DFT results

When the (10-12) surface of CoSnTeO6 in P-31c (outermost layer 2 O, subsurface O, from the bulk band edges) is calculated with r²SCAN+U, the E_vac − E_CBM is 5.5 eV.

We ran DFT-r2SCAN on the (10-10) surface of hexagonal La(OH)3 in P63/m (outermost layer O, subsurface 2 H, from the bulk band edges) and found that its E_vac − E_CBM is 1.4 eV.

When the (1 1 2) surface of RbReO4 in I41/a (outermost layer O, subsurface O and O, from the bulk band edges) is calculated with DFT-r2SCAN, the E_vac − E_CBM is 3.2 eV.

We ran DFT-HSE06 on the (10-12) surface of cinnabar-type HgSe (outermost layer Se, subsurface Hg, from the bulk band edges) and found that its E_vac − E_CBM is 4.5 eV.